Calculated properties

near-interface hydrogen interstitial in a-HfO2/ML-WSe2, 0.3 Å into the monolayer WSe2 from interface 1, bonded to 1 O at charge +1, bonded to 1 Hf at charge -1; HSE06+D3(BJ) (remark: one site in one model; shallow levels aren't counted; its depth differs with its charge); most stable charge state for EF at the valence band maximum of monolayer WSe2 1 e; thermodynamically stable charge state q at EF = Ec of monolayer WSe2 -1 e